harmonic phonons in HSE06 (as a correction to r2SCAN's) run on cesium copper palladium sulfide Cs3CuPdS4 (space group Cmc21), element: Cu finished: root-mean-square displacement of Cu along one axis at 0 K by HSE06 = 0.047 Å, root-mean-square displacement of Cu along one axis at 298 K by HSE06 = 0.131 Å